Crystal; Space group; Method; Remark; Mixing energy relative to FrTl2Cl3 and FrIn2Cl3 in the I4/mmm structure [meV atom⁻¹]
InTlFrCl3; Cmmm, #65; optB88-vdW; doubtful: it includes the strain energy of another functional's geometry; -0.192